DFT results

## Si substituting for Ti at the coincidence interface of C54 TiSi2(001) with Ru(0001), one antisite atom per 0.79 nm², matched at 1:3 surface cells, rotated by 29.9°, Ru strained by 2% and 1.4%, with a the shortest axis and c the longest
r²SCAN results
remark: this method missed its lab check; an idealized interface, with no sites tried inside the Ru; the conductor would break within itself first
antisite-induced change in W_sep per atom, Rice–Wang thermodynamic model, antisite on the TiSi2 fracture surface (negative if embrittling): -0.78 eV
ΔW_sep per area (antisite on the TiSi2 fracture surface): -0.16 J m-2

## CaCu5-type LaCu5 in P6/mmm
RPBE + Boltzmann transport results
remark: the same calculation in r2SCAN missed its lab check
ρph along the a axis at 373 K: 44.0 uOhm cm
c-axis phonon-limited resistivity at 373 K: 17.7 uOhm cm
phonon-limited electrical resistivity at 373 K, averaged over directions: 29.4 uOhm cm

## a-InGaZnO4 at a low density of 5.53 g/cm³, O atom (bonded to 1 In, 1 Ga and 2 Zn; 3.83 Å from the defect) at an O vacancy holding one H (charge -1; as H on metal; the missing O was bonded to 3 In and 1 Zn; nearest metals In at 1.7 Å, Zn at 2.0 Å, In at 2.5 Å, In at 2.7 Å and In at 2.8 Å)
LAK on r2SCAN geometries results
remark: such values missed their lab check; a learned potential made the glass; it may ionize in a larger cell; metals trap two of the electrons, and in HSE06 such forms are almost never as stable as charge +1
¹⁷O QCC (C_Q): 2.08 MHz

## amorphous HfO2 with 6.7 OH per nm², reaction O-H* + HfCl4 → O-HfCl3* + HCl at a full inhibitor layer of ethanethiol (bound by EtSH + OH* → C2H5S* + H2O; 3.3 per nm²), less one molecule per cell,, 1.19 nm² cell, gas at 10 Pa
transition-state theory on ωB97M-V//r2SCAN+rVV10 results
remark: not checked against measurements; one patch of a glass that a learned potential made; with estimated vibrations
log10 of the first-order rate constant for reaction of the adsorbed species, in s⁻¹, at 250 °C: -4.1

## product complex of the gas-phase reaction CoCp(CO)2 + Si(NH2)4 → Co(NH2)(CO)2 + Si(NH2)3(cyclo[CHCHCHCHCH]), singlet; second reactant: a molecular model of an amino group; surface modeled: silicon nitride
ωB97X-D3(BJ) results
d(Si–C) for the bond formed by the reaction: 1.96 Å
Si-C MBO (bond formed on reaction): 0.88

## the gas-phase reaction SbH2(SH) → SbH + H2S
transition-state theory on ωB97M-V//PBE0-D3(BJ) results
remark: not checked against measurements; the products need a change of spin
log10(k∞/s⁻¹) at 200 °C: -5.4
log10(k∞/s⁻¹) at 300 °C: -2.1
log10(k∞/s⁻¹) at 400 °C: 0.2

## (3NH2 + NH3)/AlN(0001) with one adsorbate on each top-layer Al, F atom (bonded to Al of the surface; accepting 2 H bonds from N) of reacted HF (split into F (on Al) and H (on N)), coverage 1.00 per nm²
PBEsol ΔSCF on r2SCAN+rVV10 geometries results
remark: not checked against measurements; the slab has an unscreened polarization field; other products may be lower
ΔBE(F 1s) vs. F bonded to H in HF(g): -5.40 eV

## interstitial B atom at the coincidence interface formed by the Al3Sc(111) and Ti(0001) surfaces, one solute atom per 0.87 nm², matched at 1:4 surface cells, rotated by 0°, Ti strained by -1.6% and -1.6%
r²SCAN results
remark: this method missed its lab check; an idealized interface, with no sites tried inside the Ti; a lower, rearranged form isn't counted; the conductor would break within itself first
Rice-Wang embrittlement energy per solute atom, signed negative for embrittlers and positive for cohesion enhancers, solute ending up on the Al3Sc fracture surface: 0.22 eV
segregation-induced change in W_sep per unit area (solute staying on the Al3Sc fracture surface): 0.04 J m-2

## amorphous TiO2 with 4.1 OH per nm², bis(ethylcyclopentadienyl)ruthenium adsorbed on a full inhibitor layer of pyridine (bound by pyridine + H* → C5H6N*; 1.4 per nm²), 1.46 nm² cell
transition-state theory on r2SCAN+rVV10 results
remark: not checked against measurements; one patch of a glass that a learned potential made; the reference layer relaxed to a lower form; with estimated vibrations
Arrhenius activation energy for molecular desorption (250 °C): 0.87 eV
log10 A (s⁻¹), molecular desorption, 250 °C: 18.2
lg(k_des/s⁻¹), molecular desorption, T = 150 °C: 7.9
lg(k_des/s⁻¹), molecular desorption, T = 250 °C: 9.9
lg(k_des/s⁻¹), molecular desorption, T = 350 °C: 11.2

## an isolated pair of neutral S and Mo atoms, lowest electronic state found, head-on collision, by centre-of-mass energy
scalar-relativistic ωB97M-V results
remark: not checked against measurements
classical turning point at 1 eV: 1.659 Å
classical turning point at 3 eV: 1.598 Å
classical turning point at 10 eV: 1.464 Å
classical turning point at 30 eV: 1.277 Å
classical turning point at 100 eV: 1.020 Å
classical turning point at 300 eV: 0.784 Å

## a single Mo adatom on Mo(110) with Pt in a quarter of its top layer
transition-state theory on r2SCAN+rVV10 results
remark: not checked against measurements; the added element's arrangement is assumed
surface-diffusion hop rate per path, lowest-barrier direction, 25 °C: 8.1e-05 s⁻¹
surface-diffusion hop rate per path, lowest-barrier direction, 100 °C: 0.17 s⁻¹
surface-diffusion hop rate per path, lowest-barrier direction, 250 °C: 990 s⁻¹
surface-diffusion hop rate per path, lowest-barrier direction, 400 °C: 120000 s⁻¹

## outward diffusion of B at the Ru/Si-terminated CsCl-type RuSi(110) surface, 1.4 B atoms/nm², from its most stable site 2.15 to 4.3 Å deep to that up to 2.15 Å deep
RPBE + harmonic transition-state theory on rescaled rev-vdW-DF2 geometries and vibrations results
remark: not checked against measurements
log₁₀(k/s⁻¹) at 200 °C: -10.3
log₁₀(k/s⁻¹) at 300 °C: -6.2
log₁₀(k/s⁻¹) at 400 °C: -3.3

## bare W(110) versus amorphous Si3N4 with 4.3 NH2 and 4.3 NH per nm², initial uptake of HfI4 after the inhibitor 3-hexyne (100 Pa; a layer with a one-molecule gap in each cell wherever it stays), precursor at 10 Pa
transition-state theory on optB88-vdW//r2SCAN+rVV10 (no better than guessing on published processes) results
remark: r2SCAN+rVV10 missed its lab check on sticking probabilities; first steps on ideal surfaces, not a film's selectivity; one patch of a glass that a learned potential made; the limits are for a further step that takes 1 s or no time; the slab has a lower form; this approach missed its lab check on selectivity; uptake on Si3N4 may be too high; uptake on W(110) may be too high
minimum log10 ratio of the uptake rate on W(110) to that on Si3N4 at 350 °C: -3.2
upper limit of log10(R_W(110)/R_Si3N4) for uptake at 350 °C: 0.0

## bare W(110), MoCl5 adsorbed on a full inhibitor layer of 1,3-diisopropylimidazol-2-ylidene (bound by IiPr → C9H15N2* + ½ H2; 1.3 per nm²), 1.48 nm² cell
r2SCAN+rVV10 results
remark: the inhibitors move aside, over an unknown barrier
nearest-neighbor distance from the molecule's Cl to surface W: 2.44 Å
nearest-neighbor distance from the molecule's Mo to surface W: 2.64 Å
precursor Mo height above the top non-hydrogen atom of the undisturbed layer: -2.5 Å
Q_Bader(adsorbate): -2.12 e

## the gas-phase ligand exchange SiH3N(CH3)2 + AlCl3 → SiH2ClN(CH3)2 + AlHCl2
ωB97X-D3(BJ) results
Si-Cl bond length in the first product (bond formed by the reaction): 2.07 Å
Mayer bond order of the new Si-Cl bond in the first product: 1.11
q_Si (Hirshfeld, product 1): 0.36 e
d(Al–H) of the new bond in the second product: 1.56 Å
Mayer's bond order for the new aluminum-hydrogen bond in the second-listed product: 0.96
Hirshfeld charge on Al in the second product: 0.54 e

## the gas-phase reaction MoH2(EtCp)2 → Mo(EtCp)2 + H2
rev-vdW-DF2//PBE0-D3(BJ) results
remark: not checked against measurements
reaction enthalpy at 298 K: 133.7 kJ/mol

## T-phase (P4mm) KNbO3 (001) layer between two grounded Al (001) contacts, 17 cation planes thick, ending in NbO2, fcc Al strained to fit the film, abrupt single-domain model
LDA on r2SCAN+rVV10 geometries results
remark: not checked against measurements; sensitive to the k-mesh; carriers spilled into the film in r2SCAN+rVV10, so barriers and fields reflect a pinned band edge, not the interface
out-of-plane E-field in the film (negative if depolarizing): 0.1 MV/cm

## gas-phase dissociation tBu-amd → (CH3)3CNCNC(CH3)3 + CH3, parent molecule: the neutral radical of the N,N'-di-tert-butylacetamidinato ligand
PBE0-D3(BJ)//ωB97X-D3(BJ) results
remark: not checked against measurements
energy required to break the bond at T = 0 K: 0.68 eV

## 4H-SiC, Si vacancy neighboring a Cl-for-C substitution (VSi–ClC), 4H polytype, charge +2, spin 3/2, on the hexagonal site of Si and the quasi-cubic site of C, about Cs symmetry, nucleus: Si with 4 C at 1.85 to 1.90 Å, 1.85 Å from the atom with the most spin, mean of 2 alike
HSE06 results
remark: a state with opposed spins is lower; the ground state is unsure; the isotropic part lacks core polarization
²⁹Si HFC Axx (principal value of smallest magnitude): 10.8 MHz
intermediate-magnitude principal value of the ²⁹Si hyperfine tensor: 11.1 MHz
largest-magnitude principal value of the ²⁹Si hyperfine tensor: 11.3 MHz

## gaseous Ru(CO)2(PF3), name: dicarbonyl(trifluorophosphine)ruthenium
ωB97M-V//ωB97X-D3(BJ) results
Ru 4d character of the orbital vacated on vertical ionization: 79 %
Ru 5s character of the orbital vacated on vertical ionization: 8 %
C 2p character of the orbital vacated on vertical ionization: 5 %
r.m.s. radius of the orbital that loses an electron on vertical ionisation: 1.4 Å

## amorphous indium gallium zinc oxide (In:Ga:Zn = 1:3:2 in atomic ratio) with interstitial hydrogen, 168-atom sample no. 8, Fermi level at the conduction band minimum, against ½H2
DD-PBE0 results
remark: a learned potential made the glass; the activation energy is too high, to judge by measurements
E_f + Em (lowest formation energy, long-range migration barrier), q = +1: 1.05 eV

## bare Co(0001), reaction [C6H5N]H* + MoO2Cl2 → [C6H5N]MoO2Cl* + HCl at a full inhibitor layer of aniline (bound by aniline → C6H6N* + ½ H2; 2.0 per nm²), 1.47 nm² cell
r2SCAN+rVV10 results
remark: not checked against measurements
ΔEr for forming the adsorbed products from the non-interacting reactants: -2.38 eV

## polar orthorhombic (Pca21) ZrO2 with Mg on 3.12% of the cation sites and Mo on 3.12% of the cation sites, stress-free, one quasi-random Zr30MgMoO64 cell, single domain, axis 1 the long one and 3 along the polarization as counted from fluorite
PBEsol results
remark: not checked against measurements
piezoelectric stress coefficient e33: -1.74 C m⁻²
piezoelectric stress coefficient e31: -2.21 C m⁻²
piezoelectric stress coefficient e32: -2.01 C m⁻²
piezoelectric stress coefficient e15: -0.33 C m⁻²
piezoelectric stress coefficient e24: 0.79 C m⁻²

## perovskite phase of SrTiO3, (110) film clamped to the lattice of SrMoO3, space group P1, pseudocubic axes a ≤ b, single domain at 0 K and fixed strain
r2SCAN+rVV10 with PBEsol's Born charges and ε∞ results
remark: this method missed its lab check; the cell is polar, so this may be a frozen ferroelectric's response; its symmetry isn't settled; omits the quantum motion that keeps real SrTiO3 non-polar
average static dielectric constant: 145
static relative permittivity along the film normal: 147
εa(0): 184
static relative permittivity along the b axis: 151
static permittivity parallel to the c axis: 99.4